Calculated properties

Q: What does DFT (r2SCAN) give for rock-salt TiC?
A: The density of states within about 0.2 eV of the Fermi level is 0.129 states/eV per atom, the Drude plasma energy (mean over directions) is 3.832 eV and the resistivity times mean free path, ρλ (mean over directions) is 23.18 10⁻¹⁶ Ω m².

Q: What does DFT-PBE give for Ba2N (space group R-3m, rhombohedral)?
A: The density of states within about 0.2 eV of the Fermi level is 0.620 states/eV per atom and the mean Fermi velocity is 2.826 10⁵ m/s.

Q: What does DFT-PBEsol give for Ca2PdO3 (space group Immm, orthorhombic) (on the lattice of Sr2PdO3) (remark: doubtful)?
A: The density of states within about 0.2 eV of the Fermi level is 0.127 states/eV per atom.

Q: What does DFT-PBEsol give for Hf2TiC3 (space group P-3m1, trigonal)?
A: The density of states within about 0.2 eV of the Fermi level is 0.148 states/eV per atom, the shear modulus (Hill average) is 185.0 GPa, the Young's modulus (Hill average) is 445.6 GPa, the elastic constant C11 is 492.9 GPa, the elastic constant C12 is 125.2 GPa and the elastic constant C13 is 137.4 GPa.

Q: What does DFT-PBE give for CsCl-type RuSi (space group Pm-3m, cubic) (-0.75% uniaxial strain along [110]) (remark: doubtful)?
A: The density of states within about 0.2 eV of the Fermi level is 0.137 states/eV per atom.

Q: What does DFT-PBEsol give for Si3HfCN3 (space group P4mm, tetragonal)?
A: The density of states within about 0.2 eV of the Fermi level is 0.243 states/eV per atom.

Task: estimate the DFT (r2SCAN) result for L12 TiIr3.
Answer: density of states within about 0.2 eV of the Fermi level 0.648 states/eV per atom and mean Fermi velocity 4.949 10⁵ m/s

Q: What does DFT-PBEsol give for TiTaVC2 (space group R3m)?
A: The density of states within about 0.2 eV of the Fermi level is 0.418 states/eV per atom, the Drude plasma energy (mean over directions) is 2.646 eV, the Drude plasma energy (in the basal plane) is 2.658 eV, the Drude plasma energy (along c) is 2.620 eV, the resistivity times mean free path, ρλ (mean over directions) is 18.22 10⁻¹⁶ Ω m² and the resistivity times mean free path, ρλ (in the basal plane) is 17.23 10⁻¹⁶ Ω m².

Q: What does r²SCAN+rVV10 give for CuZn (space group Fd-3m)?
A: The density of states within about 0.2 eV of the Fermi level is 0.237 states/eV per atom and the mean Fermi velocity is 13.55 10⁵ m/s.

Task: estimate the DFT-PBEsol result for VNbCS (space group R3m, rhombohedral).
Answer: density of states within about 0.2 eV of the Fermi level 0.532 states/eV per atom, mean Fermi velocity 3.529 10⁵ m/s, shear modulus (Hill average) 107.0 GPa, Young's modulus (Hill average) 273.3 GPa, elastic constant C11 356.2 GPa and elastic constant C12 99.47 GPa

Task: estimate the DFT-PBE result for MoWC2 (space group P-3m1).
Answer: density of states within about 0.2 eV of the Fermi level 0.329 states/eV per atom

Q: What does DFT (r2SCAN) give for Hf3TiN4 (space group P4/mmm, tetragonal) (on the lattice of Hf3ZrN4)?
A: The density of states within about 0.2 eV of the Fermi level is 0.363 states/eV per atom.

Q: What does DFT-PBEsol give for RhPtAl2 (space group P4/mmm, tetragonal)?
A: The density of states within about 0.2 eV of the Fermi level is 0.384 states/eV per atom, the mean Fermi velocity is 5.934 10⁵ m/s, the elastic constant C11 is 216.2 GPa, the elastic constant C12 is 235.3 GPa, the elastic constant C13 is 155.8 GPa and the elastic constant C33 is 336.6 GPa.

Task: estimate the WC result for LiGa2Ge (space group Fm-3m).
Answer: density of states within about 0.2 eV of the Fermi level 0.590 states/eV per atom

Task: estimate the DFT (LDA) result for Li2CuP (space group P63/mmc).
Answer: density of states within about 0.2 eV of the Fermi level 0.090 states/eV per atom

Task: estimate the r²SCAN+rVV10 result for KTaSe3 (space group Pm-3m, cubic).
Answer: density of states within about 0.2 eV of the Fermi level 0.379 states/eV per atom, shear modulus (Hill average) 36.99 GPa, Young's modulus (Hill average) 95.29 GPa, elastic constant C11 148.6 GPa, elastic constant C12 38.22 GPa and elastic constant C44 28.15 GPa

Task: estimate the DFT-PBE result for YNi2B2C (space group I4/mmm, tetragonal).
Answer: density of states within about 0.2 eV of the Fermi level 0.505 states/eV per atom

Q: What does DFT-PBEsol give for TiCoIr2 (space group P4mm, tetragonal)?
A: The density of states within about 0.2 eV of the Fermi level is 1.070 states/eV per atom, the mean Fermi velocity is 2.351 10⁵ m/s, the Drude plasma energy (mean over directions) is 4.168 eV, the Drude plasma energy (in the basal plane) is 4.594 eV, the Drude plasma energy (along c) is 3.149 eV and the resistivity times mean free path, ρλ (mean over directions) is 9.617 10⁻¹⁶ Ω m².

Task: estimate the DFT (r2SCAN) result for AlB2-type YB2.
Answer: density of states within about 0.2 eV of the Fermi level 0.286 states/eV per atom and mean Fermi velocity 6.496 10⁵ m/s

Q: What does PBE+D3(BJ) give for CdO (space group Fm-3m, cubic)?
A: The density of states within about 0.2 eV of the Fermi level is 0.040 states/eV per atom.

Q: What does DFT (LDA) give for gray antimony (Sb) (at 0.5 GPa) (remark: doubtful)?
A: The density of states within about 0.2 eV of the Fermi level is 0.070 states/eV per atom.

Q: What does DFT-PBEsol give for V (space group Im-3m, cubic) (+0.75% biaxial strain in the (110) plane)?
A: The density of states within about 0.2 eV of the Fermi level is 1.710 states/eV per atom, the mean Fermi velocity is 4.070 10⁵ m/s, the Drude plasma energy (mean over directions) is 8.380 eV, the resistivity times mean free path, ρλ (mean over directions) is 3.393 10⁻¹⁶ Ω m², the energy relative to the unstrained cell is 0.756 meV/atom and the mean in-plane stress, positive in tension is 1.278 GPa.
As measured, unstrained V (Im-3m) has a plasma energy of 4.92 eV (from infrared Drude fit, optical).

Q: What does DFT-PBEsol give for cubic ZrC (at 6 GPa)?
A: The density of states within about 0.2 eV of the Fermi level is 0.151 states/eV per atom, the mean Fermi velocity is 5.655 10⁵ m/s, the shear modulus (Hill average) is 180.9 GPa, the Young's modulus (Hill average) is 440.7 GPa, the elastic constant C11 is 551.6 GPa and the elastic constant C12 is 114.8 GPa.
Measurements on ZrC (B1, Fm-3m) at ambient pressure find a shear modulus of 178 GPa (300 K). Measurements on ZrC (face-centred cubic, Fm-3m) at ambient pressure find a Young's modulus of 380 GPa (293 K). Measurements on ZrC (rock salt (B1), Fm-3m) at ambient pressure find a C11 of 470 GPa. Measurements on ZrC (rock salt, Fm-3m) at ambient pressure find a C12 of 98.7 GPa (single crystal).

Task: estimate the DFT-PBEsol result for NbMo (space group Pm-3m, cubic).
Answer: density of states within about 0.2 eV of the Fermi level 0.581 states/eV per atom, Drude plasma energy (mean over directions) 8.511 eV and resistivity times mean free path, ρλ (mean over directions) 6.224 10⁻¹⁶ Ω m²

Task: estimate the DFT (LDA) result for C54 TiSi2 (+1.5% uniaxial strain along [010]).
Answer: density of states within about 0.2 eV of the Fermi level 0.357 states/eV per atom, energy relative to the unstrained cell 3.104 meV/atom and uniaxial stress, positive in tension 4.754 GPa

Task: estimate the LDA (VWN) result for LiCu2Al (space group Fm-3m, cubic) (on the lattice of LiAg2Al).
Answer: density of states within about 0.2 eV of the Fermi level 0.313 states/eV per atom and mean Fermi velocity 10.44 10⁵ m/s

Task: estimate the DFT-PBEsol result for 211 MAX phase Ti2AlC (on the lattice of Ti2GaC).
Answer: density of states within about 0.2 eV of the Fermi level 0.325 states/eV per atom

Q: What does SCAN give for L12 Pt3Sn (space group Pm-3m) (at 3 GPa)?
A: The density of states within about 0.2 eV of the Fermi level is 0.291 states/eV per atom and the mean Fermi velocity is 3.420 10⁵ m/s.

Q: What does PBEsol+SOC give for TiVGe2 (space group P4/mmm, tetragonal)?
A: The density of states within about 0.2 eV of the Fermi level is 0.843 states/eV per atom and the mean Fermi velocity is 2.446 10⁵ m/s.

Q: What does DFT-PBEsol give for Li2PdAl (space group F-43m, cubic)?
A: The density of states within about 0.2 eV of the Fermi level is 0.363 states/eV per atom, the mean Fermi velocity is 8.573 10⁵ m/s, the shear modulus (Hill average) is 33.64 GPa, the Young's modulus (Hill average) is 87.76 GPa, the elastic constant C11 is 96.43 GPa and the elastic constant C12 is 63.89 GPa.

Task: estimate the DFT-PBEsol result for fcc La.
Answer: density of states within about 0.2 eV of the Fermi level 1.792 states/eV per atom, mean Fermi velocity 4.546 10⁵ m/s, Drude plasma energy (mean over directions) 5.975 eV and resistivity times mean free path, ρλ (mean over directions) 7.068 10⁻¹⁶ Ω m²

Task: estimate the DFT (LDA) result for Ti2SnC MAX phase.
Answer: density of states within about 0.2 eV of the Fermi level 0.435 states/eV per atom